Simulation summary

## BaIr2Si2 (space group P21/c), r2SCAN structure, axes b < c < a
DFT-r2SCAN results
product ρλ of resistivity and mean free path (constant mean free path, from the conductivity's mean over directions): 35.6 ×10⁻¹⁶ Ω m²

## Si(001)-2×1 surface without adsorbates, band of the Si-H stretch of SiH2 bonded to Ge and Si (one mode per cell) at the reacting site after the step Si2H6(g) → Si2H5* + H* (at the two atoms of one dimer (bare Si and bare Ge)), cell area 2.4 nm²
rev-vdW-DF2 results
remark: not checked against measurements; the product may have lower forms
infrared intensity (per cell, field normal to the surface): 7.3 km/mol

## SiCH3* → CH3* + Si* on Mo(110) already carrying 12.5 × 10¹⁴ C adatoms/cm², surface cell area 1.12 nm²
harmonic transition-state theory on RPBE//rev-vdW-DF2 results
remark: the surface itself rearranges; the layer rearranges into a lower form than its reference; the layer has a lower arrangement that the search missed; the barrier may be too high, as the path starts above the reactants' lowest state; counts from the reactant's rearranged layer; the top may be too high, as its layer is in a higher form than the reactant's; may include a further rebuilding of the surface; the barrier may be too low, as DFT didn't follow the whole path
log10 of the forward rate constant in s⁻¹ (200 °C): -9.7
log10 of the forward rate constant in s⁻¹ (300 °C): -5.8
log10 of the forward rate constant in s⁻¹ (400 °C): -3.1

## formation of the WO(OH)2⁺/O⁻ ion pair in electron collisions with free WO2(OH)2 molecules
PBE0-D3(BJ)//ωB97X-D3(BJ) results
remark: not checked against measurements
thermochemical threshold energy at 0 K: 13.40 eV

## Ru(C5H7O2)2 adsorbed on the (10-15) facet of Ru, acac: acetylacetonate
rev-vdW-DF2 results
remark: this method missed its lab check
formation energy (against Ru(s), CH4(g), H2O(g) and H2(g)): 6.90 eV

## the reaction Rh(hfac)(CO)2(g) + 1/2 H2(g) + 2 O2(g) → Rh(s) + CF3CHO(g) + CF2O(g) + 2 CO2(g) + 2 CO(g) + HF(g), hfac: hexafluoroacetylacetonate
r²SCAN+rVV10//rev-vdW-DF2 results
remark: this method missed its lab check, putting depositions too far uphill
electronic reaction energy: -6.39 eV
reaction free energy with each gas at 1 bar (200 °C): -9.15 eV
reaction free energy with each gas at 1 bar (300 °C): -9.71 eV
reaction free energy with each gas at 1 bar (400 °C): -10.25 eV

## nitrided SiO2 on Si(001), Si atom (bonded to 3 Si at 2.30 to 2.41 Å; 0.0 Å from the defect's centre; 1.0 Å into the Si from the interface) at a Si dangling bond (backed by three Si, a centre of the Pb family) (charge -1; 1.0 Å into the Si from the interface) in a stack
r²SCAN ΔSCF on HSE06 geometries results
remark: atoms' shifts narrowly missed their lab check; one small model of the interface; the frozen core made Si's shifts 12% too large in test molecules
core-level Si 2p binding-energy shift (relative to the mean line inside the Si without the defect): -1.28 eV

## one Sn atom on suspended single-layer 1H-MoS2 with a pair of neighbouring V_S in the upper face
r²SCAN+rVV10 results
remark: not checked against measurements; assumes that the spin changes freely
barrier to pass through the sheet from where it lands (from above): 5.21 eV
barrier to pass through the sheet from where it lands (from below): 3.78 eV

## H_i defect in amorphous In-Ga-Zn oxide, cation ratio In:Ga:Zn = 3:1:2, -1 charge state, H–Zn and H–In bond lengths 1.63 and 2.10 Å, shortest H···O distance 2.54 Å
DFT-r2SCAN results
remark: a learned potential made the glass; this method's wavenumbers just missed their lab check
highest harmonic wavenumber of H: 1528 cm-1
Bader charge of H: -0.44 e

## amorphous In-Ga-Zn-O (In:Ga:Zn = 1:2:1), O atom (bonded to 1 In, 1 Ga and 1 Zn at 1.78 to 2.08 Å), non-defective cell, melt-quench realization 1
HSE06 on r²SCAN geometries results
remark: such values missed their lab check; a learned potential made the glass
quadrupole coupling C_Q of ¹⁷O: 5.01 MHz

## monoclinic hafnium dioxide (space group P2_1/c), Li on the Hf site, charge -2, spin 1/2, about C1 symmetry, nucleus: O with 2 Hf at 2.14 to 2.21 Å and 1 Li at 2.18 Å, with the most spin
r²SCAN on HSE06 geometries results
remark: this charge is never the stable one
quadrupole coupling eQVzz/h of ¹⁷O: -14.3 MHz
net spin on the atom (in its Voronoi cell): 0.818 electrons

## SeCl + H channel of gas-phase SeHCl dissociation
PBE0-D3(BJ)//ωB97X-D3(BJ) results
remark: not checked against measurements
bond dissociation energy at 0 K: 2.91 eV

## a 6-atom Co cluster on bare GaN(10-10), lowest form found, unreacted with the surface
r²SCAN+rVV10 results
remark: this method missed its lab check; the flat form isn't level; the reference is hcp Co, though this method puts fcc lower
energy per atom relative to the bulk metal: 1.33 eV

## OH-terminated SiO2(101) (α-cristobalite, single silanols, 4.9 OH nm⁻²), etch step (*O)2SiF2 + PF3(g) → (*O)SiF3 + *OPF2 (PF3 breaking the Si-O back bond; once the site has reacted with 1 HF), 1.63 nm² surface cell
HSE06-D3(BJ)//r²SCAN+rVV10 results
remark: not checked against measurements
adsorption energy before reaction (negative if bound): -0.30 eV
reaction energy (from the separated reactants to the product): 0.43 eV
reaction energy (from the separated reactants to the product, at the best site found): 0.15 eV

## the aqueous conversion of [RuO(HO2)2(O2)(H2O)] (trigonal bipyramidal, triplet, ligand bound by 3 O, protonated at O ×2) to [RuO(HO2)2(O2)] (trigonal bipyramidal, singlet, ligand bound by 4 O, protonated at O ×2), balanced by liquid water; ligand, in any protonation state: peroxide
r²SCAN-D4/SMD//B3LYP-D4 with no outer waters results
remark: not checked against measurements; a ligand is largely a radical, so the oxidation state is only formal
standard Gibbs energy change at 25 °C: -30.8 kJ/mol

## β-Si3N4(0001) with 6.0 NH2 and 6.0 NH per nm², band of the antisymmetric N-H stretch of hydrogen-bonded NH2 bonded to Si (one mode per cell) at the reacting site after the step N-H* + Hf(MeCp)2Me(OMe) → N-Hf(MeCp)2(OMe)* + CH4, 1.5 nm² cell
rev-vdW-DF2 results
remark: not checked against measurements; the product may have lower forms
infrared intensity (per cell, field normal to the surface): 2.1 km/mol

## non-crystalline InGaZnO4, H atom (of a hydroxyl; nearest O at 1.005 and 1.70 Å; its O has Ga at 1.89 Å (which has 4 O), Ga at 1.89 Å (4 O)) at interstitial H (charge +1; as a hydroxyl; nearest metals Ga at 2.4 Å, Zn at 2.6 Å, Ga at 2.6 Å, Ga at 3.1 Å and Zn at 3.1 Å)
HSE06 on r²SCAN geometries results
remark: such values missed their lab check, which had only other elements; a learned potential made the glass
quadrupole coupling C_Q of ²H: 0.183 MHz
field-gradient asymmetry η: 0.11

## rutile TiO2, (110) film at -0.5% biaxial strain, space group Cmmm, the ideal rutile cell's axes a ≤ b
DFT (LDA) results
remark: the same calculation in r2SCAN+rVV10 missed its lab check; r2SCAN+rVV10 missed a lab check of how strain shifts anatase's soft mode; undoped rutile TiO2 comes out much too soft
soft-mode frequency along a: 117 cm-1
soft-mode frequency along b: 117 cm-1
soft-mode frequency along c: 99 cm-1
soft-mode share of the ionic permittivity along a: 0.65
soft-mode share of the ionic permittivity along b: 0.65
soft-mode share of the ionic permittivity along c: 0.19

## dinickel boride (Ni2B) (space group I4/mcm), r2SCAN lattice parameters and atomic positions
r²SCAN + Boltzmann transport with a constant relaxation time results
remark: this method missed its lab check on Hall coefficients for a constant mean free path
ordinary weak-field Hall coefficient at 295 K (negative if electron-like) (field along a): 1.25 ×10⁻¹⁰ m³/C
ordinary weak-field Hall coefficient at 295 K (negative if electron-like) (field along c): -0.710 ×10⁻¹⁰ m³/C
ordinary weak-field Hall coefficient at 295 K (negative if electron-like) (averaged over directions): 0.597 ×10⁻¹⁰ m³/C

## single gas-phase pair of neutral Si and Hf atoms, lowest electronic state found, head-on collision, vs. center-of-mass energy
scalar-relativistic r²SCAN results
remark: not checked against measurements
distance of closest approach (at 300 eV): 0.790 Å
distance of closest approach (at 1000 eV): 0.558 Å
distance of closest approach (at 3000 eV): 0.3893 Å

## adsorbed NH2 on the silicon-terminated (210) surface of HfSi (indexed with b < c < a)
rev-vdW-DF2 results
shortest bond from adsorbate N to surface Hf: 2.24 Å
longest N-H bond length within the adsorbate: 1.03 Å

## dissociative ionization of gas-phase GeCl3(OH) by electron impact to give GeCl2(OH)⁺ + Cl + 2e⁻
ωB97M-V//ωB97X-D3(BJ) results
remark: not checked against measurements
thermochemical threshold energy at 0 K: 12.10 eV

## CH3CH2CH2C(a) → CH2CH2CH2C(a) + H(a) on the Ir(211) facet
rev-vdW-DF2 results
remark: this method missed its lab check
activation barrier from the adsorbed reactant: 0.29 eV

## amorphous In-Ga-Zn-O (In:Ga:Zn = 2:1:3), O atom (bonded to 2 Ga and 2 Zn at 1.84 to 2.08 Å), non-defective cell, melt-quench realization 1
HSE06 on r²SCAN geometries results
remark: such values missed their lab check; a learned potential made the glass
quadrupole coupling C_Q of ¹⁷O: 2.04 MHz